First-principles data

- Ba-doped polar orthorhombic ZrO2 (Pca2₁) with Ba on 3.12% of cation sites and charge-compensating vacancies on 1.56% of O sites, ε = -3% (biaxial), (001) film, Zr31BaO63 SQS supercell, uniform P reversal, spacer and polar layers trading places: r²SCAN+rVV10 (remark: not checked against measurements) switching barrier 72.9 meV per formula unit, energy of the reversed state relative to the start, with the dopants left in place 43.5 meV per formula unit, spontaneous polarization (half the charge switched along c) 59.0 μC/cm²
- Si(100)-(2×1), with one H on each dimer atom, etch step (*Si)2(*SiH)SiH + HCl(g) → (*Si)(*SiH)SiHCl + *SiH (HCl breaking the Si-Si back bond; biaxially strained by +2%), 1.23 nm² cell: HSE06-D3(BJ)//r²SCAN+rVV10 with a ωB97M-V cluster correction (remark: r2SCAN+rVV10 missed its lab check on barriers) activation barrier (from the adsorbed state) 1.41 eV, transition-state energy (relative to the separated reactants) 1.20 eV, reverse barrier 1.60 eV, overall barrier (largest rise from any state to a later one) 1.41 eV
- amorphous InGaZnO4 generated with a cooling rate of 270 K/ps, O atom (bonded to 1 Ga and 2 Zn; 3.66 Å from the defect) at interstitial H (charge +1; as a hydroxyl; nearest metals Zn at 2.6 Å, In at 2.6 Å, In at 2.7 Å, Ga at 3.4 Å and Ga at 3.4 Å): DFT (r2SCAN) (remark: such values missed their lab check; a learned potential made the glass) quadrupole coupling C_Q of ¹⁷O 5.43 MHz, field-gradient asymmetry η 0.70
- O in place of one Al atom 2.2 Å below the Al/Rh-terminated RhAl(110) surface, O relaxes off the site: r²SCAN+rVV10 on rescaled rev-vdW-DF2 geometries (remark: the same calculation in rev-vdW-DF2 missed its lab check on pure metals; metastable, as the impurity lies over 1 eV lower away from the site) substitution energy (O taken from gaseous H2O minus H2, Al returned to solid Al) 5.84 eV, segregation energy (from the like site 4.3 Å deep, negative if this site is favored) 0.31 eV